Calculated properties

- Li2BaSnSe4 (I-42m): r2SCAN+rVV10 barycentre of the filled part of the Se 4p band referenced to the valence band edge Ev -1.67 eV
- triclinic CuNi7Rh2 (P-1, #2): r²SCAN ⟨V_Bader⟩(Ni) 10.7 Å^3, ⟨V_Bader⟩(Rh) 14.4 Å^3, ⟨V_Bader⟩(Cu) 10.4 Å^3